Within HSE06, CaBi2O4 (C2/m) is found to have a calculated smallest direct band-gap energy E_g,dir of 3.17 eV, a calculated electronic band gap E_g with SOC included of 2.81 eV and a calculated minimum vertical band gap in the presence of SOC of 3.11 eV.